DFT results

With r2SCAN+rVV10//rev-vdW-DF2, we obtain for the reaction AlH(Cp)* → AlH* + (Cp)* on Al/Rh-terminated RhAl(110) (remark: this method puts whole depositions too far uphill) a reaction energy for separately adsorbed reactants and products of 0.17 eV.
With CCSD(T)//ωB97X-D3(BJ), we obtain for the reaction NbF<sub>2</sub>Cl<sub>2</sub>(g) + e⁻ → NbFCl<sub>2</sub>⁺(g) + F⁻(g) + e⁻ (remark: not checked against measurements) a thermodynamic energy threshold E<sub>thr</sub> at 0 K of 10.40 eV.
Calculations on Cu impurity in Re (P6<sub>3</sub>/mmc) with PBEsol on r2SCAN geometries (remark: the same calculation in r2SCAN missed its lab check on differences between solutes) yield an equilibrium activation enthalpy of vacancy-assisted diffusion, with its most stable site as the zero of energy of 5.16 eV.
With HSE06, we obtain for Si substituting for In, with H added, near the a-Al<sub>2</sub>O<sub>3</sub>/a-In<sub>3</sub>GaZn<sub>2</sub>O<sub>8</sub> interface (2.3 Å into the amorphous In3GaZn2O8 from interface 1) (remark: one site in one model) a net spin polarization N↑ − N↓ in charge state +2 of 0.00 μB.
With r2SCAN-D4/SMD//B3LYP-D4, we obtain for the cleavage of the Ge–H bond in the germanium cluster model GeH(GeH<sub>3</sub>)F–H by HF in aqueous solution (3 further explicit waters, etchant at 1 mol/L, associative path) (remark: this method missed its lab check; the change with temperature is unreliable; ωB97M-V's barriers for Ge and SiGe are far above those from measured etch rates) a log10 of the Eyring rate constant per bond (s⁻¹) at 80 °C and 1 M etchant of -4.1.
Calculations on the reaction O-[C5H13O2Si]* + MoO2Cl2 → O-MoOCl2(O[C5H13O2Si])* at a full inhibitor layer of trimethoxy(propyl)silane (bound by Si(nPr)(OMe)3 + H* → SiC5H13O2* + CH4O; 2.0 per nm²), less one molecule per cell, on amorphous TiO<sub>2</sub> with 4.1 OH per 100 Å² of surface (1.46 nm² cell, gas at 10 Pa) with transition-state theory on rev-vdW-DF2//r2SCAN+rVV10 (remark: not checked against measurements; from a constrained structure, not a true saddle; one patch of a glass that a learned potential made; other bonds change too; the product can fall back, so it assumes a further step that takes 1 s; with estimated vibrations) yield a log10 of the net rate per site in s⁻¹ at 250 °C, ignoring competing reactions of -7.8, a log10 of the net rate per site in s⁻¹ at 400 °C, ignoring competing reactions of -9.1 and a log10 of the net rate per site in s⁻¹ at 550 °C, ignoring competing reactions of -9.9.
Calculations on an O atom (bonded to 1 Si at 1.62 Å and 2 Hf at 2.13 to 2.32 Å; 2.4 Å from the defect's centre; 1.0 Å into the amorphous HfO2 from the interface) at an O vacancy (charge 0; 2.7 Å into the amorphous HfO2 from the interface) in a stack of bilayer of a-HfO<sub>2</sub> on top of a-SiO<sub>2</sub> with PBEsol ΔSCF on HSE06 geometries (remark: atoms' shifts narrowly missed their lab check; one small model of the interface) yield an O 1s chemical shift from the average binding energy in the bulk-like region of the amorphous HfO<sub>2</sub> in the absence of the defect of 0.77 eV, an initial-state (IS) core-level shift ΔE<sub>IS</sub> of O 1s, with the mean binding energy inside the defect-free amorphous HfO<sub>2</sub> taken as zero of 0.28 eV and a final-state contribution to the O 1s core-level shift relative to the mean line inside defect-free amorphous HfO<sub>2</sub> of 0.49 eV.
Calculations on Te on As's site in zinc-blende GaAs (F-43m) (with the pure elements as reservoirs) with r2SCAN with HSE06 band edges (remark: not checked against measurements) yield a defect formation energy at mid-gap of 0.48 eV and a stable charge state q at midgap E<sub>F</sub> of 1 e.
Calculations on rutile TiO<sub>2</sub> ((101) film clamped to the lattice of WO2, space group P1, the ideal rutile cell's axes) with LDA (remark: not checked against measurements; undoped rutile TiO2 comes out much too soft) yield a mean Ti polar displacement ⟨u<sub>a</sub>⟩ of 0.001 Å, a site-averaged Ti polar displacement δ<sub>b</sub> of 0.001 Å, a mean Ti polar displacement ⟨u<sub>c</sub>⟩ of 0.003 Å and an ionic polarisation (point-charge model, formal valences) of 0.7 μC cm⁻².
With TASK, we obtain for an O vacancy near the SiO<sub>2</sub>/4H-SiC(11-20) interface (2.2 Å into the amorphous SiO2 from interface 2, at a site bonded to 2 Si) (remark: one site in one model; not converged with the cell's size; the same calculation in HSE06 missed its lab check) a U_eff (q = +1) of -2.13 eV.
With r2SCAN ΔSCF, we obtain for an O atom (of a hydroxyl; neighbours In at 2.08 Å (which has 5 O), In at 2.28 Å (4 O), Zn at 2.29 Å (5 O); H at 0.986 Å; 0.99 Å from the defect) at interstitial H (charge -1; as a hydroxyl; nearest metals Zn at 2.3 Å, In at 2.5 Å, In at 2.8 Å, Zn at 2.8 Å and Ga at 3.1 Å) in amorphous In-Ga-Zn oxide (In:Ga:Zn = 1:1:2) (remark: a learned potential made the glass; it may ionize in a larger cell; metals trap two of the electrons, and in HSE06 such forms are almost never as stable as charge +1; includes a lasting rearrangement of the glass; without the cell's charged background, about 0.2 eV higher per unit of positive charge) a ΔE<sub>B</sub>(O 1s) with respect to the pristine-film O average of 1.12 eV.
Calculations on a single Ru adatom on W(110) with Si in a quarter of its top layer with RPBE (remark: not checked against measurements; the added element's arrangement is assumed) yield an adatom migration barrier for hopping in the most favourable direction of 1.017 eV and an adatom–substrate atom exchange barrier of 0.504 eV.
Calculations on gaseous Ti(OtBu)3 (name: tris(tert-butoxo)titanium) with binary-encounter-Bethe (BEB) theory on Hartree-Fock orbitals with an ωB97M-V threshold (remark: not checked against measurements; Hartree-Fock's electronic state may differ from DFT's) yield an electron-impact ionisation rate coefficient for Maxwellian electrons at kT = 2 eV of 6.3e-16 m³/s, an electron-impact ionisation rate coefficient for Maxwellian electrons at kT = 3 eV of 5.3e-15 m³/s, an electron-impact ionisation rate coefficient for Maxwellian electrons at kT = 5 eV of 3.9e-14 m³/s and an electron-impact ionisation rate coefficient for Maxwellian electrons at kT = 10 eV of 2.3e-13 m³/s.
Calculations on W_6/α-cristobalite SiO<sub>2</sub>(101), F coverage 4.9 per nm² (lowest form found, unreacted with the surface) with HSE06+D3(BJ)//r2SCAN+rVV10 (remark: the same calculation in r2SCAN+rVV10 missed its lab check; rests on an intact structure that is metastable against reacting with the surface) yield an energy released per atom when isolated adatoms aggregate into the cluster (positive if exothermic) of 4.09 eV and an E<sub>b</sub> = (E<sub>slab</sub> + n E<sub>atom</sub> − E<sub>cluster</sub>/slab)/n of 4.44 eV.
With transition-state theory on r2SCAN+rVV10, we obtain for the reaction [C6H5N]H* + HfCl4 → [C6H5N]HfCl3* + HCl at a full inhibitor layer of aniline (bound by aniline → C6H6N* + ½ H2; 4.5 per nm²), less one molecule per cell, on clean TiN(100) surface (1.78 nm² cell, gas at 10 Pa) (remark: not checked against measurements; from a constrained structure, not a true saddle; the products lie above the transition state; with estimated vibrations) a log10 of the net rate per site in s⁻¹ at 150 °C, ignoring competing reactions of -8.5, a log10 of the net rate per site in s⁻¹ at 250 °C, ignoring competing reactions of -6.6 and a log10 of the net rate per site in s⁻¹ at 350 °C, ignoring competing reactions of -5.2.
Calculations on a neutral Cr atom interacting with a neutral Tc atom in vacuum (lowest electronic state found, relative to the separate atoms) with scalar-relativistic CCSD(T) (remark: not checked against measurements) yield an interatomic potential at 0.3 Å of 6934.0 eV, an interatomic potential at 0.35 Å of 4626.9 eV, an interatomic potential at 0.4 Å of 3224.9 eV, an interatomic potential at 0.45 Å of 2314.6 eV, an interatomic potential at 0.5 Å of 1696.0 eV and an interatomic potential at 0.6 Å of 959.2 eV.